With transition-state theory on optB88-vdW//r2SCAN+rVV10 (no better than guessing on published processes), we obtain for the initial uptake of (cyclopentadienyl)tris(dimethylamido)hafnium after the inhibitor isopropanol (100 Pa; a full layer wherever it stays) on pair of bare W(110) and, as its reference, amorphous SiO$_2$ with 4.1 OH/nm² (precursor partial pressure 10 Pa) (remark: r2SCAN+rVV10 missed its lab check on sticking probabilities; first steps on ideal surfaces, not a film's selectivity; one patch of a glass that a learned potential made; the slab has a lower form; this approach missed its lab check on selectivity; uptake on SiO2 is rough; uptake on W(110) is rough) a log10 of the uptake rate on W(110) over that on SiO2 (150 °C) of -24.9, a log10 of the uptake rate on W(110) over that on SiO2 (250 °C) of -22.3 and a log10 of the uptake rate on W(110) over that on SiO2 (350 °C) of -20.4.